First-principles data

hexagonal Zr4GaN2S [P-6m2, #187], Hf incorporated on the Zr sublattice (site 2 of 2), 1 out of 16 | DFT-PBEsol | density of states within about 0.4 eV of the Fermi energy: 0.391 states/eV per atom
rhombohedral Y8SbTe4Se3 [R-3m, #166], neutral Y vacancy (next to 3 Se and 3 Te), simulation box of 32 atoms | DFT-r2SCAN | density of states within about 0.4 eV of the Fermi energy: 0.430 states/eV per atom
tetragonal Np2AsP [P4/mmm, #123] | LDA+SOC | density of states within about 0.4 eV of the Fermi energy: 2.418 states/eV per atom | largest on-site spin moment: 3.142 μB | maximum absolute local orbital moment: 2.475 μB
orthorhombic Fe2Co4Si3Ge [Pmm2, #25] | DFT-r2SCAN | density of states within about 0.4 eV of the Fermi energy: 0.607 states/eV per atom | spin polarization near the Fermi level: -23.13 % | largest on-site spin moment: 2.551 μB
tetragonal LaHf2Ir2 [I4/mmm, #139] | DFT-HSE06 | density of states within about 0.4 eV of the Fermi energy: 0.692 states/eV per atom
Sc2IrRu3As4 [C222] | DFT-r2SCAN | density of states within about 0.4 eV of the Fermi energy: 0.425 states/eV per atom
CaAgAl6 [P4/mmm], neutral Al-on-Ca antisite, 32-atom cell | DFT-r2SCAN | density of states within about 0.4 eV of the Fermi energy: 0.254 states/eV per atom
hexagonal Ba2Ag3HgGa6 [P-6m2, #187] | DFT-PBEsol | density of states within about 0.4 eV of the Fermi energy: 0.366 states/eV per atom | polycrystalline shear modulus in the Voigt-Reuss-Hill approximation: 27.09 GPa | polycrystalline Young's modulus (Hill): 70.92 GPa | maximum zone-centre vibrational frequency of the computational cell: 200.3 cm^-1 | ν (Hill average): 0.309 | longitudinal wave velocity of the polycrystalline aggregate: 3.522 km/s
monoclinic In5Sn2 [C2/m, #12], neutral interstitial H, simulation box of 28 atoms | optB88-vdW | density of states within about 0.4 eV of the Fermi energy: 0.464 states/eV per atom
Ca2PtAu [Amm2], neutral Ca-on-Au antisite, 24-atom cell | HISS | density of states within about 0.4 eV of the Fermi energy: 0.340 states/eV per atom
tetragonal Ta3W2 [I4/mmm, #139] | HISS | density of states within about 0.4 eV of the Fermi energy: 0.742 states/eV per atom
monoclinic Y4SnPTe2 [P2/m, #10], neutral P vacancy, simulation box of 32 atoms | DFT (LDA) | density of states within about 0.4 eV of the Fermi energy: 0.368 states/eV per atom
tetragonal Pd2AgTe4 [I4_1/amd, #141], Cl incorporated on the Te sublattice, 1 out of 16 | SOGGA | density of states within about 0.4 eV of the Fermi energy: 0.559 states/eV per atom
rhombohedral FeCo2 [R3m, #160], neutral Fe vacancy (6-fold site), simulation box of 24 atoms | DFT-PBEsol | density of states within about 0.4 eV of the Fermi energy: 1.032 states/eV per atom | spin polarization near the Fermi level: -50.26 % | total magnetization of the cell: 44.1 μB | largest on-site spin moment: 2.829 μB
HfPdNiAl [P63mc], neutral Ni vacancy, 32-atom cell | r²SCAN+rVV10 | density of states within about 0.4 eV of the Fermi energy: 0.512 states/eV per atom
hexagonal Mg3Y3CuSi2 [P-62m, #189], La incorporated on the Y sublattice, 1 out of 9 | HISS | density of states within about 0.4 eV of the Fermi energy: 0.248 states/eV per atom
trigonal HfPtPd2Te8 [P3m1, #156], neutral Te vacancy (site 1 of 8), simulation box of 36 atoms | r²SCAN-L | density of states within about 0.4 eV of the Fermi energy: 0.403 states/eV per atom
orthorhombic ScGe [Pnma, #62], Pb incorporated on the Ge sublattice, doped with 12.5% lead | HISS | density of states within about 0.4 eV of the Fermi energy: 0.353 states/eV per atom
trigonal RbLiHgF6 [P312, #149], neutral Li self-interstitial, simulation box of 27 atoms | optB88-vdW | density of states within about 0.4 eV of the Fermi energy: 0.445 states/eV per atom
trigonal Ti2CuAl3 [P3m1, #156], Pb incorporated on the Al sublattice (site 2 of 3), doped with 16.7% lead | DFT-PBEsol | density of states within about 0.4 eV of the Fermi energy: 0.784 states/eV per atom
tetragonal Y2Pd9Te [P4/mmm, #123], Zr incorporated on the Y sublattice, 1 out of 4 | HISS | density of states within about 0.4 eV of the Fermi energy: 0.309 states/eV per atom
cubic Ti2WNi [Fm-3m, #225], neutral Ti vacancy, simulation box of 32 atoms | DFT-HSE06 | density of states within about 0.4 eV of the Fermi energy: 0.571 states/eV per atom
tetragonal TiAu2Sn [P4/mmm, #123], neutral Sn vacancy, simulation box of 32 atoms | rev-vdW-DF2 | density of states within about 0.4 eV of the Fermi energy: 0.852 states/eV per atom
cubic V6RhCu [Pm-3, #200] | r²SCAN+D3(BJ) | density of states within about 0.4 eV of the Fermi energy: 0.996 states/eV per atom
hexagonal IrAl3 [P6_3/mmc, #194], Pt incorporated on the Ir sublattice, doped with 25% platinum | DFT-HSE06 | density of states within about 0.4 eV of the Fermi energy: 0.137 states/eV per atom
orthorhombic TiWCoPt [Pmmm, #47] | N12 | density of states within about 0.4 eV of the Fermi energy: 0.934 states/eV per atom
orthorhombic PtSi [Pnma, #62], Zr incorporated on the Pt sublattice, 1 out of 16 | r²SCAN+SOC | density of states within about 0.4 eV of the Fermi energy: 0.285 states/eV per atom
monoclinic BaNiGa2 [P2_1/m, #11] | DFT-HSE06 | density of states within about 0.4 eV of the Fermi energy: 0.470 states/eV per atom
cubic LaCu7O12 [Im-3, #204], neutral La antisite on the Cu site (6-fold site), simulation box of 40 atoms | HSE03 | density of states within about 0.4 eV of the Fermi energy: 0.175 states/eV per atom
Ti2TaW2N5 [P3m1], neutral Ta-on-W antisite (site 2 of 2), 40-atom cell | DFT-r2SCAN | density of states within about 0.4 eV of the Fermi energy: 0.400 states/eV per atom
rhombohedral NiGaF6 [R-3, #148] | DFT-r2SCAN | density of states within about 0.4 eV of the Fermi energy: 0.084 states/eV per atom | spin polarization near the Fermi level: -36.79 % | largest on-site spin moment: 2.248 μB
trigonal Ni2Au3CuSn6 [P-31m, #162] | BEEF-vdW | density of states within about 0.4 eV of the Fermi energy: 0.455 states/eV per atom